Calculated properties

HSE06@PBE gives Sn2S3Se [Ima2] a computed energy gap of 1.5 eV.
r2SCAN meta-GGA predicts that GeMg₂N₄Si [#7] (+1.5% [100]/[010] shear strain) has a computed energy gap of 4.1 eV.